DFT results

[PET-OMat-S (machine-learned potential)] Al3 Ga1 N2 Sb2 (space group P3m1) (remark: without LO-TO splitting): highest-frequency Γ mode without LO–TO splitting = 657 cm-1
[DFT-PBEsol] Ag2 Cd2 In2 Se5 Te1 (space group P1), at the lattice parameters of Ag2Zn2In2TeSe5 (remark: doubtful: the gap is so narrow that the bands may be crossed or inverted): calculated smallest direct gap = 0.114 eV
[DFT-PBEsol] Ge1 In1 Pd5 (space group P4/mmm) (remark: without LO-TO splitting): highest-frequency Γ mode without LO–TO splitting = 249 cm-1
[HSE06+D3(BJ)] ZrTiTe4 (space group P2/m), +1.2% biaxial strain in the (100) plane: mean atomic volume = 26.5 Å^3/atom